Calculated properties

With DFT (r2SCAN), we obtain for cubic Hf6Pd7Ga16 (Fm-3m) an elastic stiffness constant C11 of 197 GPa, an elastic stiffness constant C12 of 106 GPa and an elastic stiffness constant C44 of 57.3 GPa. Calculations on Zr2Fe2In (Cmmm) with DFT (r2SCAN) yield an elastic stiffness constant C44 of 69.6 GPa, an elastic stiffness constant C55 of 63.9 GPa and an elastic stiffness constant C66 of 79.6 GPa. Calculations on monoclinic BaP3 (C2/m) with DFT (r2SCAN) yield an elastic stiffness constant C44 of 18.8 GPa, an elastic stiffness constant C55 of 31.4 GPa, an elastic stiffness constant C66 of 35.4 GPa, an elastic stiffness constant C15 of -5.4 GPa, an elastic stiffness constant C25 of 1.5 GPa and an elastic stiffness constant C35 of 2.0 GPa. With r2SCAN+rVV10, we obtain for monoclinic C26H39Cl2N2O4Y (C2) an elastic stiffness constant C11 of 15.7 GPa, an elastic stiffness constant C12 of 7.0 GPa, an elastic stiffness constant C13 of 11.0 GPa, an elastic stiffness constant C22 of 20.1 GPa, an elastic stiffness constant C23 of 8.4 GPa and an elastic stiffness constant C33 of 22.0 GPa. With DFT (r2SCAN), we obtain for Hf4C3S (R-3m) an elastic stiffness constant C11 of 409 GPa, an elastic stiffness constant C12 of 97.8 GPa, an elastic stiffness constant C13 of 111 GPa, an elastic stiffness constant C33 of 357 GPa, an elastic stiffness constant C44 of 133 GPa and an elastic stiffness constant C14 of -14.9 GPa. Calculations on rhombohedral Fe7Pt6 (R-3m) with DFT (r2SCAN) yield an elastic stiffness constant C11 of 299 GPa, an elastic stiffness constant C12 of 161 GPa, an elastic stiffness constant C13 of 146 GPa, an elastic stiffness constant C33 of 412 GPa, an elastic stiffness constant C44 of 38.7 GPa and an elastic stiffness constant C14 of 2.9 GPa. Calculations on FeIr2Cu (R-3m) with DFT (r2SCAN) yield an elastic stiffness constant C11 of 451 GPa, an elastic stiffness constant C12 of 151 GPa, an elastic stiffness constant C13 of 151 GPa, an elastic stiffness constant C33 of 431 GPa, an elastic stiffness constant C44 of 87.1 GPa and an elastic stiffness constant C14 of 28.8 GPa. With DFT (r2SCAN), we obtain for triclinic MgS2O7 (P-1) an elastic stiffness constant C44 of 27.0 GPa, an elastic stiffness constant C55 of 34.8 GPa, an elastic stiffness constant C66 of 18.1 GPa, an elastic stiffness constant C14 of -1.1 GPa, an elastic stiffness constant C15 of 0.7 GPa and an elastic stiffness constant C16 of -11.6 GPa.